Calculated properties

wurtzite GaN (P63mc), Cd on Ga's site next to P on N's site, charge 0, spin 1/2, about Cs symmetry, nucleus: P with 3 Ga at 2.22 to 2.23 Å and 1 Cd at 2.42 Å, part of the defect and with the most spin by PBEsol on HSE06 geometries -> Voronoi spin population of the atom 0.398 electrons
gaseous ZnMe(NiPr2), name: (diisopropylamido)(methyl)zinc by binary-encounter-Bethe (BEB) theory on G0W0 levels//ωB97X-D3(BJ) (remark: not checked against measurements) -> electron-impact ionisation rate coefficient for Maxwellian electrons at kT = 2 eV 8.2e-16 m³/s, electron-impact ionisation rate coefficient for Maxwellian electrons at kT = 3 eV 5.7e-15 m³/s, electron-impact ionisation rate coefficient for Maxwellian electrons at kT = 5 eV 3.5e-14 m³/s, electron-impact ionisation rate coefficient for Maxwellian electrons at kT = 10 eV 1.8e-13 m³/s
RuAl (Pm-3m), under uniaxial tension along [210], all other stress components relaxed by DFT (PBEsol) (remark: past the first instability in r2SCAN) -> σ_true (tension, ε = 17.5%) 28.4 GPa, σ_true (tension, ε = 18.1%) 28.4 GPa
Si0.5Ge0.5(100)-(2×1), with one Cl on each dimer atom, etch step Cl(g) → Cl (on the site's own Si), with the surface's Ge-Si parted (the first reaction of Cl• near the Si-Si back bond of (*Ge)(*Si)SiCl2; once the site has reacted with 1 Cl2), 1.22 nm² cell by HSE06-D3(BJ)//r2SCAN+rVV10 with a ωB97M-V cluster correction (remark: not checked against measurements; includes the strain of a crowded layer; one random arrangement of the alloy; without the halogen atom's spin-orbit coupling) -> binding energy of the reactant on the surface before reaction (negative if bound) -0.24 eV, ΔE_rxn (separated reactants → product) -2.41 eV
unsupported (011) nanosheet comprising 16 cationic layers of orthorhombic Pca21-Hf0.5Zr0.5O2, P ∥ c, alternating Hf/Zr planes, unpassivated by r2SCAN+rVV10 (remark: this method missed its lab check; it may have no barrier to the lower form; only metastable) -> relaxation of the metal-layer spacing d_7,8 compared with the bulk crystal (first layer on the positive side of the polarization) 0.7 %, relaxation of the metal-layer spacing d_8,9 compared with the bulk crystal (first layer on the positive side of the polarization) 0.4 %, relaxation of the metal-layer spacing d_9,10 compared with the bulk crystal (first layer on the positive side of the polarization) 0.7 %, relaxation of the metal-layer spacing d_10,11 compared with the bulk crystal (first layer on the positive side of the polarization) 0.8 %, relaxation of the metal-layer spacing d_11,12 compared with the bulk crystal (first layer on the positive side of the polarization) -0.2 %, relaxation of the metal-layer spacing d_12,13 compared with the bulk crystal (first layer on the positive side of the polarization) 3.3 %
CO on O/Ir(211) at an O precoverage of 9.1 atoms/nm², surface cell area 1.09 nm² by optB88-vdW//rev-vdW-DF2 (remark: the same calculation in rev-vdW-DF2 missed its lab check on clean surfaces; the layer has a lower arrangement that the search missed; the search may have missed a lower arrangement of the layer) -> adsorption energy E_ads (negative = bound) -1.81 eV, change in adsorbate binding energy from the clean surface (positive = weakened, negative = strengthened) 0.59 eV
Ge(111), with one H on each top Ge atom, etch step (*Ge)Si(OH)3 + HCl(g) → *GeH + SiCl(OH)3(g) (HCl breaking the last Si-Ge back bond), 1.25 nm² cell by HSE06-D3(BJ)//r2SCAN+rVV10 (remark: its k-points omit Γ, so the gap may be too wide) -> calculated gap between the highest occupied and lowest unoccupied levels of the thin slab before reaction, including surface states 1.82 eV, position of the slab's highest filled level prior to reaction, with the vacuum level set to zero -4.78 eV, pre-reaction lowest unoccupied energy level of the slab with respect to vacuum -2.96 eV, calculated thin-slab bandgap (transition state, surface states included) 1.83 eV, calculated thin-slab band gap including surface states after the reaction step and removal of any gaseous product 1.82 eV, highest occupied eigenvalue of the reacted slab, referenced to the vacuum level, with no gas-phase products present -4.87 eV
splitting of the Ge-Ge bond by aqueous F⁻ in the Ge(GeH3)(OH)2-GeH3 cluster representing germanium, 2 extra explicit H2O, [etchant] = 1 M, direct, adduct-free alternative to the lowest pathway found by ωB97M-V/SMD//B3LYP-D4 (remark: this method missed its lab check; ωB97M-V's barriers for Ge and SiGe are far above those from measured etch rates) -> Δ‡G at 25 °C (greatest increase from the reactants or any preceding local minimum) 106.6 kJ/mol
SiHCl3* → SiHCl2* + Cl* step on Si-terminated TaSi2(10-12) at a CH3O precoverage of 7.9 nm⁻², surface cell area 1.53 nm² by optB88-vdW//rev-vdW-DF2 (remark: the same calculation in rev-vdW-DF2 missed its lab check on clean surfaces' barriers; the surface itself rearranges; the layer rearranges into a lower form than its reference; an adsorbed state may be short-lived; the layer has a lower arrangement that the search missed; counts from the reactant's rearranged layer; the top may be too high, as its layer is in a higher form than the reactant's; the search may have missed a lower arrangement of the layer; may include a further rebuilding of the surface; the barrier may be too low, as DFT didn't follow the whole path) -> E_a from the adsorbed reactant 0.85 eV
EtSH adsorbed on α-cristobalite SiO2(101) with 4.9 Si-H per nm², coverage 0.61 per nm², intact by r2SCAN+rVV10 -> substrate deformation energy E_def,sub 0.00 eV, adsorbate preparation energy 0.00 eV, interaction energy of the deformed adsorbate and surface -0.32 eV, nonlocal correlation contribution to the adsorption energy (dispersion) -0.20 eV
the reaction Ru(acac)2(CO)2* → Ru(CH3C(O)CHC(CH2)O)(acac)(CO)2* + H* on Ru(10-15) precovered with 5.9 Al per nm², 1.69 nm² cell, acac: acetylacetonate by harmonic transition-state theory on rev-vdW-DF2 (remark: this method missed its lab check on clean surfaces' barriers; may be too fast, as any rise to the separated fragments isn't counted) -> log10(k_f/s⁻¹) at 200 °C 7.3, log10(k_f/s⁻¹) at 300 °C 8.2, log10(k_f/s⁻¹) at 400 °C 8.8, base-10 logarithm of the reactive sticking coefficient at 300 °C 0.0
monoclinic HfO2 (P21/c), Sc on Hf's site next to a vacancy of O, in its lowest form at each charge by r2SCAN meta-GGA (remark: its two charges lie on unlike sites or axes; not checked against measurements) -> E(0/-) - E_VBM 3.79 eV, pressure coefficient of ε(0/-1) − E_V 5 meV/GPa, pressure coefficient of E_C − ε(0/-1) 0 meV/GPa
Si3Ge (P-4m2) with a substitutional Sn concentration of 1.9×10²⁰/cm³ (0.521% of Si lattice sites), ordered alloy, neutral dopant supercell, mm2 site bonded to 2 Si and 2 Ge, cell not relaxed after doping (undoped r2SCAN lattice), no spin-orbit by TASK on r2SCAN geometries (remark: not checked against measurements; another form is close in energy, and other methods may prefer it) -> doped-to-undoped conduction band velocity ratio at the filling level for one electron per dopant, corrected for supercell band folding 1, spectral weight of the unfolded conduction band at the level corresponding to one electron per dopant 100 %, tin admixture in the conduction band at the level reached if each dopant gave one electron 0.5 %, fraction of the conduction band on the replaced host atom prior to doping, at the filling level for one electron per dopant 0.4 %
a-Zr2Al2O7, reaction Zr-O + NH3 → Zr-NH2 + H-O of one molecule with one Zr-O bond, at one 2.03 Å bond picked for a low transition state and for a low product, with the attacked Zr bonded to 7 O, and the leaving O to 1 Al and 2 Zr at angles of 104° and 129° to the bond, at the transition state by r2SCAN+rVV10 (remark: a learned potential made the glass; other bonds change too; the attacked bond doesn't fully break) -> imaginary frequency ν‡ with the rest of the glass network frozen 566 cm-1, Zr···O separation of the attacked centre and the leaving atom 2.21 Å, distance from the molecule-derived N to the attacked Zr site 2.77 Å, distance of the transferred hydrogen atom from the molecule's nitrogen atom 1.56 Å, leaving O–transferred H separation 1.04 Å
a-Ga-Zn-O (cation ratio Ga:Zn = 5:1), O atom (neighbours Ga at 1.88 Å (which has 5 O), Ga at 1.88 Å (4 O), Ga at 1.97 Å (5 O)), sample 1, generated by quenching, no defect introduced, smeared by 1 eV, energy axis anchored to the peak position measured for ZnO by LAK with a full core hole on r2SCAN geometries (remark: not checked against measurements; a learned potential made the glass) -> O K-edge absorption cross section at the 1st of 3 peaks 1.46 Mb, σ_peak (O K-edge, 2nd of 3 peaks) 0.96 Mb, oxygen K-edge X-ray absorption cross section at peak 3 of 3 0.53 Mb
a-InGaZnO4 (6.9 OH/nm²), band of the bend of OH bonded to two Zn (one mode per cell) at the reacting site after the step O-H* + O-MoO2Cl* → (O)2MoO2* + HCl (earlier: MoO2Cl2 binds at O-H and loses Cl as HCl), cell area 1.2 nm² by rev-vdW-DF2 (remark: such values missed their lab check in r2SCAN+rVV10; one small patch, and a learned potential made the glass; the product may have lower forms) -> vibrational frequency in the harmonic approximation 764 cm-1